DFT results

NiIn₃ (P4₂/mnm, #136) by SevenNet-0 (machine-learned potential) => compression modulus 69 GPa